When tetragonal RbKHgO2 (I4mm, no. 107) is calculated with r²SCAN, the energy separation ΔE to the next valence band is 0.00 eV. We ran r2SCAN+rVV10 on monoclinic Cs3TmBi2Se6 (C2/m, no. 12) and found that its energy separation ΔE to the next valence band is 0.18 eV.